Computed values

At the hybrid DFT (HSE06) level, AcPb$_2$S$_6$U [R3, no. 146] shows a computed energy gap of 2.16 eV.
According to DFT (r2SCAN), AgIr$_4$S$_8$ [C2/m, no. 12] has a ħω_p of 1.81 eV, a root mean square (RMS) electron velocity on the Fermi surface of 2.56 ×10⁵ m/s, a bulk resistivity × electron mean free path of 41.5 ×10⁻¹⁶ Ω m², a lowest Drude plasma frequency of 0.91 eV, a ħω_p (max) of 2.40 eV and a resistivity–mean free path product along the best axis of 25.4 ×10⁻¹⁶ Ω m².
According to DFT (r2SCAN), YZr$_2$ [Cmcm, no. 63] has an enthalpy of formation of 0.07 eV per atom.
At the DFT (r2SCAN) level, Ag$_3$Au$_2$Pd$_4$ [C2/m, no. 12] shows a density of states at the Fermi energy of 0.33 per eV per atom.
At the r2SCAN+rVV10 level, Np$_2$PdRbSe$_4$ [Cmcm, no. 63] shows a volume of 27.2 Å^3/atom.
At the DFT (r2SCAN) level, Cu$_2$Ge$_2$LaMg [P$\bar{3}$m1, no. 164] shows a mean ε2 over 800–2500 nm (interband only, no Drude term) of 19.
At the DFT (r2SCAN) level, F$_6$IrLiRb$_2$ [Fm$\bar{3}$m, no. 225] shows an energy spacing of the two uppermost valence bands of 0.00 eV.
According to DFT (r2SCAN), TbNiIn₂ [No. 63] has a wavelength of the dip in R(λ) of 460 nm and a minimum reflectance of the dip of 46 %.
At the DFT (r2SCAN) level, Ge$_3$La$_2$Pt$_4$Ti [P$\bar{4}$m2, no. 115] shows an electronic density of states N(E$_F$) with SO coupling of 0.64 per eV per atom.
According to r2SCAN+rVV10, Ag$_2$SnTe$_3$ [Imm2, no. 44] has a G of 11.5 GPa, a Young's modulus E of 31.6 GPa, a negative ratio of transverse to axial strain of 0.38, a mass per unit volume of 6.03 g/cc, a hydrostatic bulk modulus of 43.3 GPa and a universal elastic anisotropy (A$_U$) of 1.4.
At the DFT (r2SCAN) level, Au$_3$PdZn$_8$ [P1, no. 1] shows an average atomic basin volume of palladium from Bader analysis of 16.8 Å3, an average atomic basin volume of gold from Bader analysis of 21.2 Å3 and an average atomic basin volume of zinc from Bader analysis of 14.0 Å3.
At the DFT (r2SCAN) level, Ca2SiS4 [Ama2] shows a slope of E$_g$ versus pressure of -53.0 meV/GPa, a computed band gap volume deformation potential of 2.19 eV, a computed derivative of the smallest direct gap with respect to ln V of 0.20 eV and a hydrostatic bulk modulus of 41.3 GPa.
At the DFT (r2SCAN) level, AlF$_6$K$_2$Tl [R$\bar{3}$, no. 148] shows a convex hull distance ΔE$_{hull}$ of 29 meV per atom, an E$_{coh}$ per atom of 4.44 eV per atom, a mass per unit volume of 4.27 g/cc and an E$_{form}$ (SOC) of -3.159 eV per atom.
According to r2SCAN+rVV10, AlBaHPb [P3m1, no. 156] has a number of electrons in occupied 6p states per Pb atom of 3.5, a centroid of the occupied Pb 6p PDOS (E$_{VBM}$ = 0) of -1.70 eV, a number of electrons in occupied 1s states per H atom of 1.3 and a centroid of the occupied H 1s PDOS (E$_{VBM}$ = 0) of -4.85 eV.
According to DFT (r2SCAN), TiTa5Pt2 [P-4m2] has a compression modulus of 232 GPa.
At the DFT (r2SCAN) level, ScZrCuGa [F-43m] shows an ε$_2$^inter(3 eV) of 11 and an ε$_2$^inter(5 eV) of 9.9.
According to r2SCAN shifted to the HSE06 gap, KO$_6$Se$_2$Y [Pnma, no. 62] has a n (E ∥ a, λ = 589 nm) of 1.71, an index of refraction for b-polarized light (589 nm) of 1.83 and a refractive index n in the crystallographic c direction at λ = 589 nm of 1.79.
According to r2SCAN+rVV10, Se$_2$V [Fmm2, no. 42] has an average atomic basin volume of vanadium from Bader analysis of 9.9 Å3 and an average atomic basin volume of selenium from Bader analysis of 26.3 Å3.
At the DFT (r2SCAN) level, Sr2NiRh3Sn4 [P-4m2] shows an ε$_2$^inter(3 eV) of 6.3 and an ε$_2$^inter(5 eV) of 6.3.
At the DFT (r2SCAN) level, Y4Co3Ga [Pmm2] shows a Co–Co nearest-neighbor distance of 2.28 Å, a minimum Co–Ga interatomic distance of 2.51 Å, a minimum Y–Co interatomic distance of 2.80 Å and a minimum Y–Ga interatomic distance of 2.96 Å.
According to DFT (r2SCAN), Ba3NiZn2 [Pnma] has a mean Bader charge on barium atoms of 0.96 e, a mean Bader charge on nickel atoms of -0.93 e and a mean Bader charge on zinc atoms of -0.98 e.
According to r2SCAN+rVV10, C$_{12}$H$_9$I$_2$N$_3$Pb [Cc, no. 9] has an n-type DOS effective mass of 7.5 m_0, an effective conduction band density of states (300 K) of 5.2e+20 per cm³, a gap to the next-higher conduction band of 0.00 eV, a m$_h$ of 2.8 m_0, a hole density-of-states effective mass of 2.4 m_0 and a valence-band effective DOS at room temperature of 9.3e+19 per cm³.
At the r2SCAN+rVV10 level, Cl$_6$KMgRh [P312, no. 149] shows an energy spacing of the two uppermost valence bands of 0.00 eV.
At the DFT (r2SCAN) level, BaCuSi$_2$Zn [I$\bar{4}$m2, no. 119] shows a magnitude of e²qQ/h at the Cu site of 5.74 MHz, a Cu NQR frequency ν$_{NQR}$ (highest line) of 2.87 MHz, a V$_{zz}$ at the Zn nucleus of -2.05 ×10²¹ V/m², an asymmetry parameter of the electric field gradient at Zn of 0.00, a magnitude of e²qQ/h at the Zn site of 6.05 MHz and a Zn NQR frequency ν$_{NQR}$ (highest line) of 1.81 MHz.